Computed values

| Compound | Symmetry | System | Theory | Remark | Result |
|---|---|---|---|---|---|
| Ge5Si4C | R3m | (11-20) surface, 3.8 Å film | DFT-LDA | - | electron affinity χ 4.56 eV |
| Pt2Si | I4/mmm | - | WC | - | density of electronic states g(E) within roughly 0.4 eV on either side of the Fermi level 0.273 states/eV per atom |
| Cu₂MnGeS₄ | Pmn2₁ | neutral interstitial H (Hᵢ), 32-atom supercell, referenced to the pure elements | DFT-LDA | doubtful: it includes the strain energy of another functional's geometry | defect formation enthalpy ΔHf 0.34 eV |
| lithium tantalum oxide (Li₃TaO₄) | P2/c | neutral Li vacancy (V_Li) (site 4 of 6), supercell size: 48 atoms | DFT-LDA | - | total spin moment ms of the cell 1.007 μ_B; maximum spin magnetic moment on a single atom 0.278 μ_B |
| titanium copper silicide (Ti₃Cu₄Si₂) | P-62m | neutral Ti-on-Cu antisite (Ti_Cu) (9-fold site), supercell size: 27 atoms | HSE06 hybrid DFT | - | density of electronic states g(E) within roughly 0.4 eV on either side of the Fermi level 0.432 states/eV per atom |
| CaI2 | R-3m | neutral Ca vacancy, 36-atom cell | PBEsol+D3 | doubtful: the moment doesn't fit the electron count, so bands are partly filled on this k-mesh | total spin moment ms of the cell 1.77 μ_B; maximum spin magnetic moment on a single atom 0.260 μ_B |
| Ta₂MoGe₂Si₄ | C2 | - | r2SCAN meta-GGA | - | lattice parameter a 4.767 Å; b-axis lattice constant 8.358 Å; lattice parameter c 6.596 Å; density 9.042 g/cm^3; average distance from each atom to its closest neighbor 2.564 Å; conventional unit cell angle β 90.11 degrees |
| cesium rhodium oxide (Cs₄RhO₄) | C2/m | (010) surface, 13.2 Å thick layer | HISS | - | maximum spin magnetic moment on a single atom 1.617 μ_B |
| Rb₂CuAgHfTe₄ | C222 | - | r2SCAN meta-GGA | - | elastic Debye temperature θD 151.7 K; hole eff. mass (directional harmonic avg.) 0.806 m_0 |
| VWCr2 | P4/mmm | Hf substituting for W, 1 in 8 | HSE06 hybrid DFT | doubtful: the average over energy may be far from the value at the Fermi level itself, and can even change the other way | density of electronic states g(E) within roughly 0.4 eV on either side of the Fermi level 0.540 states/eV per atom |
| IrNiCu₂ intermetallic | P4mm | (110) surface, 9.2 Å thick layer | r2SCAN meta-GGA | - | E_vac − EF 5.01 eV |
| Rb2KTlBr4 | P2/m | neutral Br vacancy (next to 2 K, 3 Rb and 1 Tl), 32-atom cell, from the pure elements | r2SCAN+rVV10 | - | defect formation enthalpy ΔHf 4.34 eV |
| CsLiHgF6 | P312 | - | r2SCAN meta-GGA | - | lowest ω_opt(Γ) (< 0 if imaginary) -165.5 1/cm |
| NbGeTe4 | - | neutral Ge vacancy in a sheet, 36-atom cell | DFT (PBEsol) | doubtful | E_vac − EF 4.58 eV |
| HfRh2Cu | P4/mmm | neutral Hf-on-Cu antisite, 32-atom cell | DFT (PBEsol) | - | density of electronic states g(E) within roughly 0.4 eV on either side of the Fermi level 0.504 states/eV per atom |
| holmium manganese silicide (HoMn₂Si₂) | I4/mmm | - | PBEsol+DMFT | - | maximum PM-phase persistent d-shell moment 1.788 μ_B; largest instantaneous d-shell moment m_inst 2.522 μ_B |
| Y₂Ga₆As₃N₅ | Amm2 | - | r2SCAN meta-GGA | - | average bond length from As to its 3 closest atoms 2.533 Å |
| barium platinum gallium antimonide (Ba₂Pt₄Ga₃Sb) | C222 | substitutional Ag on the Pt site (Ag_Pt) (site 1 of 3), 1 of 12 replaced | DFT (PBEsol) | - | substitution energy 0.94 eV |
| NbSnS4 | C2/m | sheet, 1 layer | r2SCAN+D3(BJ) | - | energy of cleavage 0.36 J/m2 |
| Ni₃AgCu₄ intermetallic | Pmm2 | substitutional Cd on the Ag site (Cd_Ag), 1 of 4 replaced | r2SCAN meta-GGA | - | substitution energy -0.27 eV |
| SrYGa intermetallic | P4/nmm | neutral Sr vacancy (V_Sr), 24-atom supercell, referenced to the pure elements | MACE-MPA-0 (machine-learned potential) | - | defect formation enthalpy ΔHf 1.79 eV |
| corundum-type Ga₂O₃ | - | substitutional Cd on the Ga site (Cd_Ga), 1 of 28 replaced | DFT (PBEsol) | - | total spin moment ms of the cell 1 μ_B; maximum spin magnetic moment on a single atom 0.108 μ_B |
| BaIn₂Ir₄Sn₄ intermetallic | I-42m | - | sX-LDA | - | theoretical band gap Eg 0.00 eV |
| CaNi₄Sn₆ intermetallic | I-42m | - | DFT-LDA | doubtful: it includes the strain energy of another functional's geometry | E_f -0.35 eV per atom |
| CoAgCu intermetallic | C2/m | - | PBEsol+DMFT | - | maximum PM-phase persistent d-shell moment 1.149 μ_B; largest instantaneous d-shell moment m_inst 1.693 μ_B; mass enhancement factor 3.172 |
| delta′-Ti₂N | I4₁/amd | substitutional Al on the Ti site (Al_Ti), Al doping level: 5% | DFT-LDA | - | density of electronic states g(E) within roughly 0.4 eV on either side of the Fermi level 0.497 states/eV per atom |
| ZrTiAu6 | C2/m | neutral Au vacancy (next to 8 Au, 3 Ti and 1 Zr), 32-atom cell, from the pure elements | DFT (PBEsol) | - | defect formation enthalpy ΔHf 1.37 eV |
| MgPd₂Ga intermetallic | P4/mmm | - | BEEF-vdW | doubtful | density of electronic states g(E) within roughly 0.4 eV on either side of the Fermi level 0.358 states/eV per atom |
| ordered AlP₀.₂Sb₀.₈ | R3m | (11-20) surface, 6.4 Å thick layer | HSE06 hybrid DFT | - | VBM depth below vacuum 5.45 eV |
| Mg2CdZnSe4 | Cm | (010) surface, 8.3 Å film | HSE06 hybrid DFT | - | theoretical band gap Eg 3.16 eV |
| Cr3Si-type Ti₃Pt | - | substitutional vanadium on the Ti site, 1 of 24 replaced | HSE06 hybrid DFT | - | substitution energy -0.02 eV |
| FeRh₅Ga₄ intermetallic | P4/mmm | (110) surface, 4.2 Å thick layer | BEEF-vdW | - | E_vac − EF 4.93 eV |